{"compound": "InAuY", "space_group": "No. 157", "system": "point defect Y_In⁰, relative to the pure elements, supercell of 27 atoms", "method": "r2SCAN+SOC", "remark": "doubtful: it includes the strain energy of another functional's geometry", "formation enthalpy [eV]": 0.5}
{"compound": "ZrSSe", "space_group": "No. 10", "system": "point defect V_Zr⁰ (next to 2 S and 4 Se), relative to the pure elements, supercell of 24 atoms", "method": "HSE06+D3(BJ)", "remark": "doubtful: it includes the strain energy of another functional's geometry", "formation enthalpy [eV]": 7.6}
{"compound": "BiIn₃Mg₁₂", "space_group": "No. 123", "system": "point defect Bi_Mg⁰ (site 5 of 5), relative to the pure elements, supercell of 32 atoms", "method": "r2SCAN", "formation enthalpy [eV]": 0.3}
{"compound": "ordered Cd₀.₅Zn₀.₅S₀.₂₅Te₀.₇₅", "space_group": "No. 6", "system": "point defect Te_S⁰, relative to the pure elements, supercell of 32 atoms", "method": "PBEsol", "formation enthalpy [eV]": 0.7}